Simulation summary

Crystal	Symmetry	Case	Method	Result
Pt8Pb	P-3m1	no spin	DFT-r2SCAN	density 20.25 g/cm³; cohesive energy 5.38 eV/atom; states at Fermi level 1.299 per eV per atom
LiCaYMg3N4	P3m1, No. 156	-	HISS	calculated band gap by HISS 3.75 eV; calculated excess of the least direct gap over the band gap by HISS 0.51 eV
Ir4Ge3Sb6Se3	R-3, No. 148	-	r2SCAN+rVV10	density 8.91 g/cm³; energy above competing phases 54 meV/atom; cohesive energy 4.61 eV/atom
Ca8Sn	I4/mmm, No. 139	face: (0 0 1)	a learned potential, on slabs that it relaxed and DFT didn't	mean surface energy of the equilibrium shape, from slabs that a learned potential relaxed and DFT didn't 0.52 J/m²; share of the equilibrium shape on its main form of face, from slabs that a learned potential relaxed and DFT didn't 32 %; flatness of the equilibrium shape, from slabs that a learned potential relaxed and DFT didn't 1; elongation of the equilibrium shape, from slabs that a learned potential relaxed and DFT didn't 1.14; sphericity of the equilibrium shape, from slabs that a learned potential relaxed and DFT didn't 0.95; share of the equilibrium shape on {001}, from slabs that a learned potential relaxed and DFT didn't 8 %
Co2Ni5Ga4Sb4	R3m, No. 160	-	r2SCAN+rVV10	formation energy -0.26 eV per atom
Ni8Al2P	I4/mmm, No. 139	-	DFT-r2SCAN	density 7.52 g/cm³; energy above competing phases 26 meV/atom; cohesive energy 4.81 eV/atom; states at Fermi level 0.44 per eV per atom
Ca2MnTiO6	P2_1/c, No. 14	-	DFT-r2SCAN	largest atomic moment 2.44 μB; magnetisation 0.00 T; lead of parallel spins over the best other order -17 meV per magnetic atom
Cs2Ba4NiZn4Si29	I-4, No. 82	-	DFT-r2SCAN	density 3.79 g/cm³; energy above competing phases 37 meV/atom; cohesive energy 4.07 eV/atom; states at Fermi level 0.20 per eV per atom